## Co₃SnB (space group Pm-3m)
r2SCAN results
shear modulus of elasticity: 96.7 GPa
Young's modulus: 248 GPa
Poisson ratio: 0.28
crystallographic density Dx: 8.87 g/cm³
bulk modulus (K): 188 GPa
universal anisotropic index: 0.60

## Sr2PtAu2 (space group C2/m)
r2SCAN results
unscreened Drude plasma energy: 3.34 eV
lowest bare plasma energy over all polarisations: 2.89 eV
position of the lowest plasmon resonance: 7.46 eV
percentage of solar radiation absorbed by an opaque slab: 53 %
visible light transmission (VLT) through a 10 nm film: 38 %
spectral width of the hyperbolic regime: 0.00 eV

## Rh4CuIn3 (space group P4/mmm)
r2SCAN results
calculated Eg: 0.00 eV

## Ba2Au2Sn (space group Immm)
r2SCAN results
remark: metallic, and in good metals electrons carry most of the heat
bulk modulus divided by modulus of rigidity: 2.38
longitudinal speed of sound: 2.86 km/s
shear wave velocity: 1.48 km/s
mean sound velocity vm: 1.66 km/s
Debye characteristic temperature: 158 K
theoretical minimum κL: 0.33 W m⁻¹ K⁻¹